First-principles data

an interstitial N2 molecule in amorphous InGaZnO4, charge 0, as an N2 molecule, with N bonded to no metal, and N bonded to no metal | r2SCAN meta-GGA (remark: a learned potential made the glass) | N–N bond length 1.099 angstrom | harmonic wavenumber of the highest localised defect vibration (host immobilised) 2330 1/cm | Bader charge averaged over those N atoms -0.06 e